Simulation summary

At the r2SCAN meta-GGA level, the Lu_Hf–S_O pair in monoclinic hafnia (net charge +1, at the O lattice position having 3 Hf atoms 2.04 to 2.14 Å away) (remark: such values missed their lab check, which had only other elements) shows an initial-state Hf 4f core-level binding-energy shift relative to the perfect crystal (single atom 2.6 Å from the defect center, lower value of the 2 inequivalent sites at that distance) of 0.19 eV, an initial-state Hf 4f core-level binding energy shift relative to the pristine crystal for an atom 2.6 Å from the defect center (higher value of 2 inequivalent site types at that distance) of 0.27 eV, a Hf 4f EB(defective) − EB(pristine) in the initial-state picture for an atom 3.4 Å from the defect centre of 0.24 eV and a Hf 4f EB(defective) − EB(pristine) in the initial-state picture for an atom 4.0 Å from the defect centre of 0.43 eV.